Task: estimate the PW91 result for the (010) surface of TaMo5 (Cmmm) (13.5 Å film) (remark: doubtful: it includes the strain energy of another functional's geometry).
Answer: surface energy per unit area 2.9 J/m²